Computed values

r2SCAN molecular dynamics predicts that one impact of a neutral 50 eV Ar atom on Si(100)-(2×1), with one F on each dimer atom (incident at 75° from the normal, on a line that passes 1.24 Å from F 1.5 Å above the top and 0.74 Å from F 1.5 Å above the top, slab at 0 K, depths below the host's highest atom, negative above it) (remark: one trajectory, not a mean) has a depth of the projectile at t = 26 fs of -3.31 Å, a depth of the projectile at t = 30.2 fs of -3.17 Å, a depth of the projectile at t = 35.5 fs of -3.04 Å, a depth of the projectile at t = 43.7 fs of -3.05 Å, a depth of the projectile at t = 61.8 fs of -3.33 Å and a depth of the projectile at t = 80.1 fs of -3.83 Å.